Calculated properties

LAK predicts that Hf<sub>5</sub>CN<sub>4</sub> (I4/m) has a mean density of states in a window of roughly ±0.4 eV centred on E<sub>F</sub> of 0.260 states/eV per atom.
PBE predicts that TiMoN<sub>2</sub> (P3m1) (remark: doubtful: the average over energy may be far from the value at the Fermi level itself, and can even change the other way) has a mean density of states in a window of roughly ±0.4 eV centred on E<sub>F</sub> of 0.490 states/eV per atom.
LDA gives oxygen substituting for nitrogen in ordered Hf<sub>0.5</sub>Zr<sub>0.5</sub>N (P-6m2) (doped with 12.5% oxygen and biaxially strained by -1.2% in the (0001) plane) a mean density of states in a window of roughly ±0.4 eV centred on E<sub>F</sub> of 0.284 states/eV per atom.
PW91 gives MgY2GeSb (Pmc21) a mean density of states in a window of roughly ±0.4 eV centred on E<sub>F</sub> of 0.424 states/eV per atom.
TPSS gives LiRh (P-6m2) (remark: doubtful) a mean density of states in a window of roughly ±0.4 eV centred on E<sub>F</sub> of 0.653 states/eV per atom.
LDA (VWN) gives molybdenum mononitride (MoN) (P6<sub>3</sub>/mmc) a mean density of states in a window of roughly ±0.4 eV centred on E<sub>F</sub> of 0.421 states/eV per atom.
PBE+D3(BJ) predicts that Bi substituting for S (site 1 of 4) in NbMoS4 (Cm) (1 in 24) has a mean density of states in a window of roughly ±0.4 eV centred on E<sub>F</sub> of 0.405 states/eV per atom.
PBE predicts that Ti4Si3Ge (Fmmm) has a mean density of states in a window of roughly ±0.4 eV centred on E<sub>F</sub> of 0.633 states/eV per atom.
PBE predicts that a neutral vacancy on the molybdenum sublattice in a sheet of TaMoSe<sub>4</sub> (36 atoms per supercell) has a mean density of states in a window of roughly ±0.4 eV centred on E<sub>F</sub> of 0.521 states/eV per atom.
r2SCAN predicts that a neutral vacancy on the gallium sublattice in copper gallium sulfide (CuGaS<sub>2</sub>) (R-3m) (28 atoms per supercell) has a mean density of states in a window of roughly ±0.4 eV centred on E<sub>F</sub> of 0.430 states/eV per atom.
BLYP gives Mn<sub>3</sub>Ti<sub>2</sub>NbP<sub>6</sub> (P-31m) a mean density of states in a window of roughly ±0.4 eV centred on E<sub>F</sub> of 0.734 states/eV per atom, a DOS spin polarization near E<sub>F</sub> of -19.27 % and a maximum site-projected spin moment of 2.366 Bohr magnetons.
PBE predicts that a neutral vacancy on the osmium sublattice in A15 Nb<sub>3</sub>Os (Pm-3n) (32 atoms per supercell) has a mean density of states in a window of roughly ±0.4 eV centred on E<sub>F</sub> of 0.797 states/eV per atom.
PBEsol gives gold substituting for platinum in Ir<sub>3</sub>Pt (Pmmn) (12.5% Au doping) a mean density of states in a window of roughly ±0.4 eV centred on E<sub>F</sub> of 1.085 states/eV per atom.
r2SCAN gives neutral antisite lithium on the silicon sublattice in LiAlSi (P4/nmm) (24 atoms per supercell) a mean density of states in a window of roughly ±0.4 eV centred on E<sub>F</sub> of 0.191 states/eV per atom.
r2SCAN predicts that ordered AgCoAl<sub>0.5</sub>Ga<sub>0.5</sub>O<sub>3</sub> (Pmm2) (remark: not the ground state) has a mean density of states in a window of roughly ±0.4 eV centred on E<sub>F</sub> of 0.062 states/eV per atom, a DOS spin polarization near E<sub>F</sub> of -63.07 % and a maximum site-projected spin moment of 2.467 Bohr magnetons.
PBE+D3(BJ) gives I substituting for Te (site 1 of 4) in WTe2 (Pmn21) (6.25% I) a mean density of states in a window of roughly ±0.4 eV centred on E<sub>F</sub> of 0.281 states/eV per atom.
PBE predicts that Sb substituting for Ge (site 2 of 4) in Ti9WGe6 (Amm2) (1 in 12) has a mean density of states in a window of roughly ±0.4 eV centred on E<sub>F</sub> of 0.834 states/eV per atom.
PBEsol predicts that cadmium substituting for zinc (10-fold site) in Lu<sub>2</sub>Zn<sub>17</sub> (R-3m) (1 in every 34 substituted) has a mean density of states in a window of roughly ±0.4 eV centred on E<sub>F</sub> of 0.232 states/eV per atom.
r2SCAN predicts that HfNbCN (R3m) has a mean density of states in a window of roughly ±0.4 eV centred on E<sub>F</sub> of 0.293 states/eV per atom.
r2SCAN gives Ga substituting for Mg in AlB2-type MgB2 (P6/mmm) (1 in 8) a mean density of states in a window of roughly ±0.4 eV centred on E<sub>F</sub> of 0.200 states/eV per atom.
AM05 gives TiNbO<sub>4</sub> (I-4m2) (remark: doubtful) a mean density of states in a window of roughly ±0.4 eV centred on E<sub>F</sub> of 0.534 states/eV per atom.
PBE predicts that phosphorus substituting for silicon (next to 3 C) in CSi<sub>3</sub> (R3m) (1 in every 21 substituted) (remark: doubtful) has a mean density of states in a window of roughly ±0.4 eV centred on E<sub>F</sub> of 0.155 states/eV per atom.
rev-vdW-DF2 gives neutral antisite aluminum on the yttrium sublattice in D019 yttrium trialuminide (24 atoms per supercell) a mean density of states in a window of roughly ±0.4 eV centred on E<sub>F</sub> of 0.348 states/eV per atom.
PBEsol gives Sn substituting for Si in orthorhombic PtSi (Pnma) (25% Sn) a mean density of states in a window of roughly ±0.4 eV centred on E<sub>F</sub> of 0.259 states/eV per atom.
rev-vdW-DF2 gives NbSnS<sub>2</sub>Se<sub>2</sub> (P3m1) a mean density of states in a window of roughly ±0.4 eV centred on E<sub>F</sub> of 0.373 states/eV per atom.
LDA predicts that Pb substituting for Al (next to 2 Ag and 10 Al) in AgAl6 (C2/m) (16.7% Pb) has a mean density of states in a window of roughly ±0.4 eV centred on E<sub>F</sub> of 0.396 states/eV per atom.
rSCAN predicts that Ga substituting for Sn in SnSi3C2Ge2 (R3m) (1 in 4) has a mean density of states in a window of roughly ±0.4 eV centred on E<sub>F</sub> of 0.110 states/eV per atom.
PBE+D3(BJ) predicts that niobium diselenide (NbSe<sub>2</sub>) (P6<sub>3</sub>/mmc) has a mean density of states in a window of roughly ±0.4 eV centred on E<sub>F</sub> of 0.595 states/eV per atom.
r2SCAN predicts that a neutral In vacancy in Heusler LiAg2In (Fm-3m) (32-atom cell) has a mean density of states in a window of roughly ±0.4 eV centred on E<sub>F</sub> of 0.277 states/eV per atom.
RPBE gives NbSi<sub>2</sub>C<sub>3</sub> (P3m1) a mean density of states in a window of roughly ±0.4 eV centred on E<sub>F</sub> of 0.360 states/eV per atom.
LDA predicts that Fe<sub>2</sub>AsCl (P4mm) has a mean density of states in a window of roughly ±0.4 eV centred on E<sub>F</sub> of 0.678 states/eV per atom, a DOS spin polarization near E<sub>F</sub> of -8.09 % and a maximum site-projected spin moment of 1.984 Bohr magnetons.
PBEsol gives LiAg (R-3m) a mean density of states in a window of roughly ±0.4 eV centred on E<sub>F</sub> of 0.288 states/eV per atom.